Within HISS, a hydrogen interstitial next to oxygen-site fluorine in α-quartz SiO$_2$ (P3$_2$21) (net magnetization 0 μB (q = +2), 1 μB (q = +1), metastable geometry for q = +1) (remark: one charge is never the lowest (negative U); the pair isn't bound at some charges; one vibration describes it poorly; such values missed their lab check) is found to have a Huang Rhys factor (charge +2, from the geometry of charge +1) of 86, an effective phonon energy (charge +2, along the +2/+1 configuration coordinate) of 33 meV, an effective phonon energy (charge +1, along the +2/+1 configuration coordinate) of 18 meV and an emission width at 0 K (hole capture at charge +1) of 0.55 eV. A hydrogen interstitial next to a hafnium-site vacancy in m-HfO$_2$ (net magnetization 0 μB (q = +1), 1 μB (q = 0), metastable geometry for q = 0) was studied in DD-r2SCAN (remark: a lower electronic state was found; one vibration describes it poorly; such values missed their lab check), where its Huang Rhys factor (charge +1, from the geometry of charge 0) equals 37, its effective phonon energy (charge +1, along the +1/0 configuration coordinate) equals 63 meV, its Huang Rhys factor (charge 0, from the geometry of charge +1) equals 140 and its effective phonon energy (charge 0, along the +1/0 configuration coordinate) equals 29 meV. Within HISS, a copper interstitial in α-Al$_2$O$_3$ (net magnetization 1 μB (q = 0), 0 μB (q = -1), metastable geometry for q = 0) (remark: one charge is never the lowest (negative U); one vibration describes it poorly; such values missed their lab check) is found to have a Huang Rhys factor (charge 0, from the geometry of charge -1) of 62, an effective phonon energy (charge 0, along the 0/-1 configuration coordinate) of 36 meV, a Huang Rhys factor (charge -1, from the geometry of charge 0) of 42, an effective phonon energy (charge -1, along the 0/-1 configuration coordinate) of 49 meV and an emission width at 0 K (hole capture at charge -1) of 0.69 eV.